Calculated properties

r2SCAN gives Ga2Ni4Sr3 (C2/m) an E_f of -0.3 eV atom⁻¹.
r²SCAN+U predicts that CaFeSi4O10 (P4/ncc) has an E_f of -3.0 eV atom⁻¹.